Simulation summary

## CTe2 (carbon ditelluride) (Pbcn), -2.4% biaxial strain in the (001) plane
rVV10 results
theoretical lowest direct band-gap energy E_dir: 0.453 eV

## YCs3F6 (Fm-3m)
B1WC results
theoretical lowest direct band-gap energy E_dir: 7.697 eV

## BiScS3 (R3c), +1% biaxial strain in the (0001) plane
DFT (PBEsol) results
theoretical lowest direct band-gap energy E_dir: 1.605 eV

## Ta2Pb2BaO8 (R3m)
HSE06 hybrid DFT results
theoretical lowest direct band-gap energy E_dir: 5.108 eV